Computed values

formula, symmetry, case, method, result
AlAs, F-43m, "struck As lattice atom, individual trajectory, 144-atom cell, T = 0 K, struck atom bound to 4 Al atoms and given 11.9 eV of kinetic energy, directed about 3° from [-1-1-1] and 3° from the direction of a bonding partner, Al atom 2.5 Å forward along the recoil axis at a lateral offset of 0.1 Å", r2SCAN molecular dynamics, instantaneous KE of the primary recoil (t = 7.12 fs) 10.68 eV; instantaneous KE of the primary recoil (t = 9.26 fs) 9.69 eV; instantaneous KE of the primary recoil (t = 13.95 fs) 6.64 eV; instantaneous KE of the primary recoil (t = 19.43 fs) 3.24 eV; instantaneous KE of the primary recoil (t = 26.92 fs) 1.16 eV; instantaneous KE of the primary recoil (t = 40.55 fs) 0.22 eV
Si3N4, -, "struck N lattice atom, β-Si3N4, 3-fold-axis site, 3-coordinated (Si), 182 atoms at 0 K, PKA along hexagonal [-0.96 1 -0.04 0.97], 15° from the nearest bonded-neighbour direction, 0.5 Å impact parameter on the Si atom 1.7 Å ahead, single MD trajectory, ER = 42.8 eV", r2SCAN molecular dynamics, instantaneous KE of the primary recoil (t = 26.39 fs) 1.26 eV; instantaneous KE of the primary recoil (t = 38.66 fs) 0.91 eV; instantaneous KE of the primary recoil (t = 58.76 fs) 0.84 eV; instantaneous KE of the primary recoil (t = 89.06 fs) 0.35 eV; instantaneous KE of the primary recoil (t = 130.44 fs) 0.10 eV; instantaneous KE of the primary recoil (t = 195.22 fs) 0.09 eV
Si2N2O, -, "struck Si lattice atom, sinoite structure, c < b < a, PKA bonded to 3 N and 1 O, 200-atom cell, 0 K, recoil along [-0.32 1 -0.84], 36° from the nearest bond direction, impact parameter 1.0 Å to the O atom 3.6 Å ahead, single trajectory at E_PKA = 61.6 eV", r2SCAN molecular dynamics, instantaneous KE of the primary recoil (t = 36.97 fs) 7.47 eV; instantaneous KE of the primary recoil (t = 54.35 fs) 1.71 eV; instantaneous KE of the primary recoil (t = 81.57 fs) 0.65 eV; instantaneous KE of the primary recoil (t = 122.37 fs) 1.27 eV; instantaneous KE of the primary recoil (t = 183.96 fs) 0.59 eV; instantaneous KE of the primary recoil (t = 275.04 fs) 0.32 eV
InGaAs2, -, "struck As lattice atom, CuAu-ordered ZB, first shell 2 Ga and 2 In, 144 atoms per supercell, 0 K, recoil direction roughly 3° from [-1-1-1], 2° off the closest bond, b = 0.1 Å from the In atom 2.6 Å downstream, single run, ER = 11.9 eV", r2SCAN molecular dynamics, instantaneous KE of the primary recoil (t = 7.11 fs) 10.76 eV; instantaneous KE of the primary recoil (t = 9.25 fs) 9.80 eV; instantaneous KE of the primary recoil (t = 13.91 fs) 6.49 eV; instantaneous KE of the primary recoil (t = 20.15 fs) 1.43 eV; instantaneous KE of the primary recoil (t = 27.17 fs) 0.13 eV; instantaneous KE of the primary recoil (t = 39.95 fs) 1.72 eV
WS2, -, "recoiling W atom, 2H polytype, bonded to 6 S, 150-atom cell at 0 K, at r2SCAN+rVV10's lattice, kicked along [1 -0.71 -0.29 -0.73], 24° from pointing at a bonded neighbour, on a line that passes 1.0 Å from the S atom 2.2 Å ahead, one trajectory after a recoil of 18.8 eV", r2SCAN molecular dynamics, instantaneous KE of the primary recoil (t = 10.43 fs) 15.80 eV; instantaneous KE of the primary recoil (t = 13.19 fs) 14.17 eV; instantaneous KE of the primary recoil (t = 19.23 fs) 10.49 eV; instantaneous KE of the primary recoil (t = 29.25 fs) 6.83 eV; instantaneous KE of the primary recoil (t = 41.56 fs) 5.46 eV; instantaneous KE of the primary recoil (t = 62.91 fs) 5.03 eV
WSe2, -, "struck Se lattice atom, 2H, atom with 3 W neighbours, 168-atom supercell, 0 K, lattice constants from r2SCAN+rVV10, PKA direction ≈3° from [11-20], 47° from the direction to a bonded neighbour, path passing 0.2 Å from the Se atom 3.3 Å along it, one MD run with a 29.7 eV PKA", r2SCAN molecular dynamics, instantaneous KE of the primary recoil (t = 695.14 fs) 0.05 eV; instantaneous KE of the primary recoil (t = 1037.85 fs) 0.20 eV
GaN, P63mc, "recoiling N atom, wurtzite structure, bonded to 4 Ga, 192-atom cell at 0 K, kicked along [-0.79 -0.21 1 -0.34], 40° from pointing at a bonded neighbour, on a line that passes 1.2 Å from the Ga atom 1.5 Å ahead, one trajectory after a recoil of 42.8 eV", r2SCAN molecular dynamics, instantaneous KE of the primary recoil (t = 2.32 fs) 39.53 eV; instantaneous KE of the primary recoil (t = 3.73 fs) 34.71 eV; instantaneous KE of the primary recoil (t = 5.2 fs) 30.64 eV; instantaneous KE of the primary recoil (t = 7.88 fs) 29.74 eV; instantaneous KE of the primary recoil (t = 11.75 fs) 25.25 eV; instantaneous KE of the primary recoil (t = 17.07 fs) 12.49 eV
AlSb, F-43m, "struck Sb lattice atom, individual trajectory, 144-atom cell, T = 0 K, struck atom bound to 4 Al atoms and given 13.1 eV of kinetic energy, directed about 3° from [100] and 52° from the direction of a bonding partner, Al atom 4.7 Å forward along the recoil axis at a lateral offset of 2.0 Å", r2SCAN molecular dynamics, instantaneous KE of the primary recoil (t = 7.68 fs) 12.57 eV; instantaneous KE of the primary recoil (t = 10.2 fs) 12.19 eV; instantaneous KE of the primary recoil (t = 15.37 fs) 11.24 eV; instantaneous KE of the primary recoil (t = 23.57 fs) 9.62 eV; instantaneous KE of the primary recoil (t = 35.59 fs) 7.70 eV; instantaneous KE of the primary recoil (t = 52.68 fs) 5.69 eV